Computed values

Q: What does r²SCAN+rVV10 give for Ba5Bi2Te2 (Cmcm)?
A: The magnetic moment is 0.00 μB/atom.

Q: What does DD-RSH-CAM with spin-orbit coupling give for tetragonal Mg8Bi2Te5 (I-4m2)?
A: The computed minimum direct energy gap less the fundamental gap with the dielectric-dependent range-separated hybrid DD-RSH-CAM is 0.00 eV.

Task: estimate the RPBE result for orthorhombic Co2Fe3Si5(001) (P212121).
Answer: ΔE_H (RPBE) -0.19 eV, ΔE_N (RPBE) 0.18 eV and RPBE adsorption energy of H relative to that of N -0.37 eV

Q: What does r²SCAN give for the (0001) surface of Ho2ScNi2 (R-3) (no spin)?
A: The work function is 3.15 eV.

Task: estimate the r²SCAN result for tetragonal NbGeSb (I4/mmm).
Answer: magnetic moment 0.00 μB/atom

Q: What does r²SCAN+rVV10 give for tetragonal ThY6SrON7 (P4/mmm)?
A: The formation enthalpy is -2.10 eV atom⁻¹.

Task: estimate the r²SCAN result for trigonal Ni4ThLa3 (P3m1).
Answer: G-modulus 6 GPa and Young's modulus E 17 GPa

Q: What does r²SCAN+rVV10 give for Ir2Si3Te3 (R-3)?
A: The formation enthalpy is -0.43 eV atom⁻¹.

Q: What does a search for surface states (r²SCAN+rVV10) give for orthorhombic Cd3TeSe2 (Fdd2) (remark: may differ on a face or cut of like energy)?
A: The computed extent of unoccupied surface states into the band gap is 0.00 eV, the computed extent of occupied surface states into the band gap is 0.00 eV and the computed total in-gap energy width of surface states is 0.00 eV.

Q: What does r²SCAN give for Gd3BiO6 (R-3)?
A: The volumetric mass density is 8.32 g cm⁻³, the energy relative to competing phases is 68 meV/atom and the cohesive energy (E_coh) is 6.20 eV atom⁻¹.

Q: What does r²SCAN give for trigonal Be4MgN3 (P-3m1) (spin polarization neglected)?
A: The volumetric mass density is 2.68 g cm⁻³, the cohesive energy (E_coh) is 4.92 eV atom⁻¹ and the density of states at the Fermi energy is 0.095 per eV per atom.

Task: estimate the r²SCANh result for rhombohedral Sn2Cu2Ir3Zr3Sc2Sb3 (R3m).
Answer: computed minimum direct band gap 1.69 eV and volumetric mass density 9.01 g cm⁻³

Task: estimate the r²SCAN result for τ-boride Ni20Ti3B6.
Answer: volumetric mass density 8.10 g cm⁻³, energy relative to competing phases -20 meV/atom, cohesive energy (E_coh) 5.38 eV atom⁻¹ and density of states at the Fermi energy 0.72 per eV per atom

Q: What does r²SCAN give for hexagonal Ta5N6 (P63/mcm)?
A: The magnetic moment is 0.00 μB/atom.

Q: What does r²SCAN give for orthorhombic Nb2KO4(010) (Pmmn)?
A: The specific surface energy is 0.50 J m⁻².

Q: What does r²SCAN give for rhombohedral GaCo7Y4 (R-3m) (remark: the magnetic order is undecided)?
A: The magnetic moment is 0.73 μB/atom.

Q: What does r²SCAN+rVV10 give for tetragonal InKSe2 (I4/mcm)?
A: The volumetric mass density is 4.64 g cm⁻³, the energy relative to competing phases is -85 meV/atom and the cohesive energy (E_coh) is 3.34 eV atom⁻¹.

Q: What does r²SCAN give for a neutral Cu vacancy in tetragonal ZnCd2CuS4 (I-42m) (copper chemical potential at its upper limit)?
A: The formation energy E_f is 2.41 eV.

Q: What does r²SCAN+U give for tetragonal V4Ca4Na5O17 (I-4) (remark: the magnetic order is undecided)?
A: The highest magnetic moment on any atom is 0.84 Bohr magnetons, the spontaneous magnetization is 0.03 T and the energy by which FM order is favored over the best competing order is -1 meV per magnetic atom.

Task: estimate the r²SCAN result for fcc Hg.
Answer: magnetic moment 0.00 μB/atom

Q: What does r²SCAN give for monoclinic SnTi7O16 (P21/m)?
A: The G-modulus is 59 GPa and the Young's modulus E is 160 GPa.

Q: What does r²SCAN give for tetragonal ZrScC (P4/nmm)?
A: The formation enthalpy is -0.65 eV atom⁻¹.

Task: estimate the r²SCAN+rVV10 result for monoclinic MoScAs22Te12Se24 (Pm).
Answer: volumetric mass density 5.54 g cm⁻³, energy relative to competing phases 24 meV/atom, cohesive energy (E_coh) 3.05 eV atom⁻¹ and density of states at the Fermi energy 0.00 per eV per atom

Task: estimate the r²SCAN result for YHf2Re6 (Cmcm).
Answer: average volume per atom 17.6 A^3/atom